| crystal | space group | method | density ρ [g/cm^3] | formation energy ΔEcp relative to the most competing phases [meV atom⁻¹] | energy of cohesion [eV per atom] |
|---|---|---|---|---|---|
| Hf7O8N4 | P-1 | PBE | 10.15 | 42 | 7.54 |